According to GGA-PBEsol, SnPb4Si3 (Amm2) (remark: doubtful: the cell and its end members may not have kept one structure) has an energy of mixing from Sn5Si3 and Pb5Si3 in the Amm2 structure of 30.08 meV/atom.
According to HSE, orthorhombic Pb3Si3Sn2 (Amm2) (remark: doubtful: the cell and its end members may not have kept one structure) has an energy of mixing from Sn5Si3 and Pb5Si3 in the Amm2 structure of 36.60 meV/atom.